- Ga2SeS, sheet, two layers, turned 180°, S over a hollow: HSEsol (remark: doubtful) E_vac − E_CBM 3.56 eV
- CdF2, two-dimensional crystal, bilayer, 180° twist, F on top of Cd: PBE+D3(BJ) (remark: doubtful) E_vac − E_CBM 5.16 eV
- MoSeTe, sheet: HSE06 (remark: doubtful) E_vac − E_CBM 3.26 eV
- MoSe2, two-dimensional crystal: PBE+D3(BJ) E_vac − E_CBM 3.72 eV
- GaInTe2, two-dimensional crystal, 2L, θ = 180°, Te-over-hollow registry: PBEsol+D3 (remark: doubtful) E_vac − E_CBM 4.17 eV
- WSTe, two-dimensional crystal, 2L, θ = 180°, S-over-hollow registry: HSE06@PBE (remark: doubtful) E_vac − E_CBM 2.75 eV
- BiSnSbTe4, two-dimensional crystal: WC E_vac − E_CBM 4.41 eV
- SnS2, two-dimensional crystal: LDA E_vac − E_CBM 5.53 eV
- InTe, two-dimensional crystal: HSE06 E_vac − E_CBM 3.58 eV
- GaInSe2, two-dimensional crystal: PBE0@PBE (remark: doubtful) E_vac − E_CBM 3.82 eV
- InS, two-dimensional crystal, 2L, θ = 180°, S-over-hollow registry: optB88-vdW E_vac − E_CBM 5.14 eV
- Bi2Te2Se, two-dimensional crystal, two monolayers stacked with a 180° twist, tellurium above tellurium: revPBE+D3(BJ) E_vac − E_CBM 4.34 eV
- SbGaSe2S, two-dimensional crystal: r2SCAN+rVV10 (remark: doubtful) E_vac − E_CBM 4.79 eV
- GeBrI, two-dimensional crystal, bilayer, 180° twist, I on top of Ge: PBE (remark: doubtful) E_vac − E_CBM 4.48 eV
- WSeTe, two-dimensional crystal, bilayer, 180° twist, Te on top of W: vdW-DF-C09 (remark: doubtful) E_vac − E_CBM 4.75 eV
- PtSe2, two-dimensional crystal: r2SCAN+rVV10 E_vac − E_CBM 4.42 eV